Calculated properties

formula; system; theory; remark; result
the reaction RuH(PF3)* → RuH* + PF3* on Ru(0001); -; harmonic transition-state theory on RPBE//rev-vdW-DF2; "the barrier may be far too high, as the path may not begin at the reactant's lowest pose; the path may not begin at the reactant's pose; the saddle is mainly another motion than the bond's breaking"; log10 of the reverse rate constant in s⁻¹ at 300 °C, per site at unit coverages 7.7
the reaction MoO2I* → MoOI* + O* on Si-terminated tetragonal MoSi2(112); -; harmonic transition-state theory on RPBE//rev-vdW-DF2; only an estimate, as no saddle converged; log10 of the reverse rate constant in s⁻¹ at 300 °C, per site at unit coverages 6.5
surface step CH3OH* + F* → CH3O* + HF* on the (111) face of molybdenum; -; harmonic transition-state theory on rev-vdW-DF2; this method missed its lab check on barriers; log10 of the reverse rate constant in s⁻¹ at 300 °C, per site at unit coverages 12.2
elementary step Al(CH3CH(CH2)CH3)2(Me-amd)* → Al(CH3CH(CH2)CH3)2* + Me-amd* on the mixed Al/Co termination of CoAl(110); Me-amd: N,N'-dimethylacetamidinate; harmonic transition-state theory on RPBE//rev-vdW-DF2; -; "log10 of the reverse rate constant in s⁻¹ at 300 °C, per site at unit coverages 5.3; log10 of the fraction of gas-phase collisions with the surface that lead to reaction at 300 °C -15.2"
surface reaction Cu(CH3C(O)CHC(CH2)O)(ads) → Cu(ads) + CH3C(O)CHC(CH2)O(ads) on θ-CuAl2(001), Al-terminated; -; harmonic transition-state theory on RPBE//rev-vdW-DF2; the surface itself rearranges; log10 of the reverse rate constant in s⁻¹ at 300 °C, per site at unit coverages 8.0
reaction SiCl3N(CH3)2* → N(CH3)2* + SiCl3* on Si/Ti-terminated C54-TiSi2(131) (axes a < b < c); -; harmonic transition-state theory on RPBE//rev-vdW-DF2; "only an estimate, as no saddle converged; further bonds break past the saddle"; "log10 of the reverse rate constant in s⁻¹ at 300 °C, per site at unit coverages -8.8; log10 of the fraction of gas-phase collisions with the surface that lead to reaction at 300 °C -14.5"
reaction Ir(EtCp)(cod)* → Ir(EtCp)* + cod* on Al/Ir-terminated IrAl(110); cod: 1,5-cyclooctadiene; harmonic transition-state theory on RPBE//rev-vdW-DF2; "the path may rise further; only an estimate, as no saddle converged"; "log10 of the reverse rate constant in s⁻¹ at 300 °C, per site at unit coverages -11.5; log10 of the fraction of gas-phase collisions with the surface that lead to reaction at 300 °C -25.6"
the reaction NH2* → NH* + H* on Rh(111) precovered with 7.9 NH per nm²; 1.01 nm² cell; harmonic transition-state theory on RPBE//rev-vdW-DF2; the barrier may be too high, as the path starts above the reactants' lowest state; log10 of the reverse rate constant in s⁻¹ at 300 °C, per site at unit coverages 6.7
elementary step TiF* + H* → Ti* + HF* on Al3Ti(110) with Al termination; -; harmonic transition-state theory on r2SCAN+rVV10//rev-vdW-DF2; the same calculation in rev-vdW-DF2 missed its lab check on barriers; log10 of the reverse rate constant in s⁻¹ at 300 °C, per site at unit coverages 11.2
breakdown of Ti(NH2)(HI)I2 already adsorbed on N/Ti-terminated TiN(100) into Ti(NH2)I2* and HI*; -; harmonic transition-state theory on r2SCAN+rVV10//rev-vdW-DF2; "the same calculation in rev-vdW-DF2 missed its lab check on barriers; the path may not begin at the reactant's pose"; log10 of the reverse rate constant in s⁻¹ at 300 °C, per site at unit coverages 12.0
CH2CHC* decomposition to CHCHC* + H* over Mo/N-terminated β-Mo2N(001); -; harmonic transition-state theory on optB88-vdW//rev-vdW-DF2; the same calculation in rev-vdW-DF2 missed its lab check on barriers; log10 of the reverse rate constant in s⁻¹ at 300 °C, per site at unit coverages 5.9
splitting of surface-bound Ir(C2H4)2(acac) into Ir(C2H4)2* and acac* at Ir(111); acac: acetylacetonate; harmonic transition-state theory on RPBE//rev-vdW-DF2; "it probably has a faster way to split; DFT didn't follow the whole path"; "log10 of the reverse rate constant in s⁻¹ at 300 °C, per site at unit coverages 2.6; log10 of the fraction of gas-phase collisions with the surface that lead to reaction at 300 °C -12.5"